Computed values

Within PBEsol, HfO2: polar orthorhombic HfO2 with 2 La and 2 H added, and 2 Hf and 1 O removed, in charge state −2, structure 23cb43 is found to have an energy relative to the starting structure of -4.57 eV. Si: the Si(001) surface with 1 B, 2 P and 1 H added, structure 5da902 was studied in PBEsol, where its energy relative to the starting structure equals -0.57 eV. SiC: 4H-SiC with 1 C, 1 N and 1 O added, and 2 Si removed, structure 06467b was studied in r2SCAN meta-GGA, where its energy relative to the starting structure equals -0.67 eV. GaN: GaN with 2 Mg added, and 2 Ga and 1 N removed, in charge state −1, structure 9c34e3 was studied in PBEsol, where its energy relative to the starting structure equals -0.88 eV. Within r2SCAN meta-GGA, Al2O3: α-Al2O3 with 1 O and 1 H added, in charge state −1, structure cdbc1c is found to have an energy relative to the starting structure of -1.47 eV. SiO2: α-quartz with 1 O and 1 P added, and 1 Si removed, in charge state +1, structure 561fae was studied in PBEsol, where its energy relative to the starting structure equals -2.22 eV.